With PBEsol, we obtain for InGaSe2 in R3m a mean atomic volume of 22.3 A^3/atom.